K2NaYI6 [R3]
functional: SOGGA
computed maximum gap around the Fermi energy: 3.421 eV
computed HOMO-LUMO gap: 3.421 eV

Zr6GaSb2 [P-62m]
functional: BEEF-vdW
electronic density of states near the Fermi level (within about 0.4 eV): 0.518 states/eV per atom

Sc2Te3 [P21/m], (010) surface, 6.1 Å film
functional: HSE06
γ_surf: 0.6 J/m²

MgVI4, sheet
functional: GGA-PBEsol
largest single-site spin moment (m_max): 2.705 Bohr magnetons

Sr2CaPbSe4 [P2/m], neutral lead-on-calcium antisite (PbCa), 32 atoms per supercell
functional: DD-RSH-CAM
computed maximum gap around the Fermi energy: 3.009 eV
computed HOMO-LUMO gap: 3.009 eV

Al5P2Sb3 [R3m], (11-20) surface, 6.2 Å film
functional: rMS-RPBEl
electron affinity: 4.8 eV

HfTi2AlN [Cmcm], neutral titanium vacancy defect (VTi), 30 atoms per supercell
functional: HSE06
electronic density of states near the Fermi level (within about 0.4 eV): 0.418 states/eV per atom

Rb4K8SbAsBi2 [Imm2]
functional: SCAN+rVV10
remark: doubtful: the gap is so narrow that the bands may be inverted
hole effective mass mh* harmonically averaged over directions: 4.134 m_0

Ag6Al [R-3], (0001) face, 7.0 Å slab
functional: LDA
remark: doubtful
electronic density of states near the Fermi level (within about 0.2 eV): 0.347 states/eV per atom

RbKCu2H4 [F-43m]
functional: r²SCAN
hole effective mass mh* harmonically averaged over directions: 0.696 m_0
Poisson's ratio (Hill): 0.252
vL (polycrystal): 4.458 km/s
transverse sound velocity vt of the polycrystalline aggregate: 2.568 km/s
ΘD (elastic): 351.2 K

Ag2AsSe3 [Imm2]
functional: LDA
computed bandgap: 0.0 eV

Pd5Ni2 [I4/mmm], (100) surface, 4.0 Å film
functional: r²SCAN
magnetic moment: 0.5 Bohr magnetons per atom